Q: What does r²SCAN+rVV10 give for the etch step (*O)SiF3 + *Si-F → *O-*Si + SiF4(g) (SiF4 leaving, with a neighbour's F; once the site has reacted with 2 HF) on amorphous SiO2 with 4.1 F per nm² (at the Si that starts bonded to F at 1.56, F at 1.57, F at 1.57 and O at 1.60 Å, whose 1.60 Å bond breaks, 1.45 nm² cell) (remark: one edge is a state of the slab's back; one patch of a glass that a learned potential made; one site of one small amorphous model; the surface is metastable, as it has a lower form)?
A: The slab valence band maximum (VBM) including surface states, relative to vacuum, before reaction is -8.70 eV, the vacuum-aligned LUMO level of the starting slab is -2.14 eV and the highest occupied eigenvalue of the reacted slab, referenced to the vacuum level, with no gas-phase products present is -8.64 eV.